Computed values

Crystal & Space group & Case & Method & Remark & Result \\
\hline
ligand exchange [Ru(H$_{2}$O)$_{6}$]²⁺ + C$_{5}$H$_{7}$O$_{2}$⁻ ⇄ [Ru(C$_{5}$H$_{7}$O$_{2}$)(H$_{2}$O)$_{4}$]⁺ + 2 H$_{2}$O in aqueous medium & - & ligand, in any protonation state: acetylacetonate & LC-ωPBE-D3(BJ)/SMD//B3LYP-D4 with no outer waters & the same calculation in ωB97M-V/SMD missed its lab check; the method's mean absolute error on like measurements is 8.8 log units; a structure keeps a stray imaginary mode & log10 of the stability constant at 25 °C 19.4 \\
gas-phase dissociative electron attachment e⁻ + Ti(C5Me5) → Ti + C5Me5⁻ & - & - & PBE0-D3(BJ)//ωB97X-D3(BJ) & not checked against measurements; a ground state's spin is unsure & 0 K thermochemical threshold energy 2.36 eV \\
gas-phase dissociative ionization e⁻ + SiMe2(OEt) → SiMe(OEt) + CH3⁺ + 2 e⁻ & - & - & B2GP-PLYP-D3(BJ)//ωB97X-D3(BJ) & not checked against measurements & 0 K thermochemical threshold energy 11.96 eV \\
a free-standing (111) film of 5 cation layers cut from polar orthorhombic (Pca21) ZrO2 & - & polar axis c, 1×2 cell, with 1 × (F⁻ added on the positive face and O replaced by F on the negative face) per 92 Å² cell & r²SCAN on r²SCAN+rVV10 geometries & not checked against measurements; includes the effect of the field from its faces' net charge & slab excess energy over the bulk crystal and isolated HF and H$_{2}$O at 0 K, divided by the combined area of both faces 1.032 J/m2; total energy referenced to the monoclinic (P21/c) bulk crystal and isolated HF and H$_{2}$O at T = 0 K 344.8 meV per cation; ΔE$_{rxn}$ per surface charge pair for bare slab + HF → modified slab + H$_{2}$O -3.612 eV \\
gas-phase reaction TeEtCl → TeCl + Et & - & - & a collision-limit estimate on ωB97M-V//PBE0-D3(BJ) & not checked against measurements; spin-orbit coupling is treated only roughly & upper-bound log10 k(p→∞) at 200 °C, with k in s⁻¹ -4.9; upper-bound log10 k(p→∞) at 300 °C, with k in s⁻¹ -0.8; upper-bound log10 k(p→∞) at 400 °C, with k in s⁻¹ 2.0 \\
surface reaction between N(CH$_{3}$)$_{2}$* and CH$_{3}$OH* giving HN(CH$_{3}$)$_{2}$* and CH$_{3}$O* on tungsten (110) & - & - & harmonic transition-state theory on RPBE//rev-vdW-DF2 & - & common logarithm of the rate constant of the forward reaction in s⁻¹ per site, at 200 °C and unit coverages 8.4; common logarithm of the rate constant of the forward reaction in s⁻¹ per site, at 300 °C and unit coverages 9.1; common logarithm of the rate constant of the forward reaction in s⁻¹ per site, at 400 °C and unit coverages 9.7; log10 of the backward rate constant in site⁻¹ s⁻¹ at 300 °C and unit coverages 3.9 \\
H$_{2}$* → 2 H* on the Si-terminated (10-12) surface of TaSi$_{2}$ & - & - & optB88-vdW//rev-vdW-DF2 & not checked against measurements & reaction energy with each species adsorbed separately -0.58 eV \\
amorphous InGaZnO4 of low density (5.24 g/cm³) & - & Ga atom (bonded to 4 O; 3.86 Å from the defect) at interstitial H (charge -1; as a hydroxyl; nearest metals Ga at 2.4 Å, Zn at 2.5 Å, Zn at 2.5 Å, In at 2.6 Å and In at 3.1 Å) & r²SCAN & not checked against measurements; a learned potential made the glass; metals trap two of the electrons, and in HSE06 such forms are almost never as stable as charge +1; includes a lasting rearrangement of the glass; without the cell's charged background, about 0.2 eV higher per unit of positive charge; with the core hole its sign may differ & initial-state chemical shift of the Ga 1s binding energy from its mean in the defect-free film -0.39 eV; initial-state Ga 1s core-level shift (CLS) from the same atom's binding energy in the pristine structure -0.18 eV \\
SiCl2I2 adsorbed on Si-terminated ZrSi2(021) (axes c < a < b) & - & - & optB88-vdW//rev-vdW-DF2 & the same calculation in rev-vdW-DF2 missed its lab check & chemisorption or physisorption energy (negative if bound) -0.79 eV; formation energy ΔE$_{f}$ with respect to gaseous HCl, SiH$_{4}$, HI and H$_{2}$ -3.74 eV \\
Si(OH)$_{3}$(H$_{2}$O)$_{2}$⁺ (aq) & - & five-coordinate TBP, S = 0 & ωB97M-V/SMD//B3LYP-D4 with no outer waters & - & highest occupied molecular orbital (HOMO) energy -11.710 eV; LUMO energy (may be a diffuse state) 0.420 eV; solvation energy ΔE$_{solv}$ in implicit solvent -346.3 kJ/mol; electric dipole moment with respect to the center of mass 2.55 D \\
In-Ga-Zn oxide (amorphous, 3:1:2 metal atomic ratio) & - & O atom (bonded to 2 In and 2 Zn; to 2 In and 1 Zn without the defect; 2.59 Å from the defect) at interstitial H (charge -1; as H on metal; nearest metals Zn at 1.7 Å, In at 1.9 Å, In at 2.8 Å, Zn at 3.0 Å and Zn at 3.2 Å) & HSE06 on r²SCAN geometries & such values missed their lab check; a learned potential made the glass; usually not the lowest form at this charge; includes a lasting rearrangement of the glass & nuclear quadrupole coupling constant C_Q of ¹⁷O 2.88 MHz \\
gas-phase reaction As(NiPr2)3 → As(NiPr2)2 + NiPr2 & - & - & ωB97M(2)//PBE0-D3(BJ) & not checked against measurements & reaction enthalpy for bond cleavage at 298 K 209.7 kJ/mol \\
In-Ga-Zn oxide (amorphous, 1:4:1 metal atomic ratio) & - & O vacancy (charge +1; the missing O was bonded to 1 In and 2 Ga; nearest metals In at 1.2 Å, Ga at 2.6 Å, Ga at 3.1 Å, Ga at 3.3 Å and Zn at 3.4 Å) & HSE06 on r²SCAN geometries & not checked against measurements; a learned potential made the glass; this form is never the stable one in HSE06 & standard deviation of the full EPR spectrum due to In, Ga and H hyperfine splittings 887.9 mT; standard deviation of the full EPR spectrum due to In, Ga and H hyperfine splittings excluding the largest-contributing nucleus 7.0 mT; spin delocalization (participation ratio, fraction of the ~170-atom cell) 0.017 \\
zinc-blende GaAs & F-43m & interstitial Fe, neutral, 2 unpaired electrons, 1e20 defects/cm³ & PBEsol (partly with r²SCAN force constants) + T-matrix and Boltzmann transport & the same calculation in r2SCAN missed its lab check; leaves out scattering by the defect's spin or reorientation & lattice thermal conductivity κ$_{L}$ at 300 K with the defect modeled as a massless force-constant perturbation 23.8 W/m-K \\
BN & F-43m & Ge$_\text{B}$ center, charge state +1, free-carrier scattering neglected, defect concentration 1 × 10²⁰ cm⁻³ & HSE06 (partly with r²SCAN force constants) + T-matrix and Boltzmann transport & the same calculation in r2SCAN missed its lab check on dopants that give free carriers; from a small supercell, whose images affect the defect strongly & lattice thermal conductivity κ$_{L}$ at 300 K in the mass-only approximation for defect scattering 379 W/m-K \\
CH* on the Si-terminated hexagonal MoSi$_{2}$(10-11) surface & - & - & optB88-vdW//rev-vdW-DF2 & the same calculation in rev-vdW-DF2 missed its lab check & formation energy relative to CH$_{4}$(g) and H$_{2}$(g) 1.01 eV \\